First-principles data

amorphous oxide of In and Ga in the atomic ratio 1:2, Ga atom (bonded to 5 O; 3.46 Å from the defect) at an O vacancy holding two H (charge +2; as one H on metal and a hydroxyl; the missing O was bonded to 2 In and 1 Ga; nearest metals Ga at 1.9 Å, In at 2.3 Å, In at 2.4 Å, In at 3.4 Å and Ga at 3.5 Å) by HSE06 on r²SCAN geometries (remark: such values missed their lab check; a learned potential made the glass; includes a lasting rearrangement of the glass) → quadrupole interaction constant C_Q of the ⁷¹Ga nucleus 15.1 MHz
vapor-phase conversion of ReF6 to Re(CH3N(CH3)NH)F5 by protonolysis with (CH3)2NNH2 (byproduct HF) by PBE0-D3(BJ)//ωB97X-D3(BJ) (remark: the same calculation in ωB97M-V missed its lab check on transition metals' reaction enthalpies; strong spin-orbit coupling is left out) → enthalpy of reaction at 298 K -99.8 kJ mol⁻¹